Computed values

Q: What does HSE06 give for Al4B4N4As3P in P-6m2, No. 187 (remark: doubtful: it includes the strain energy of another functional's geometry)?
A: The AlBNAs–AlBNP mixing energy (P-6m2 endmembers as reference) is -3.142 meV atom⁻¹.

Q: What does PBE+D3(BJ) give for Al2B2N2AsP in Pmm2, No. 25?
A: The AlBNAs–AlBNP mixing energy (P-6m2 endmembers as reference) is -4.494 meV atom⁻¹.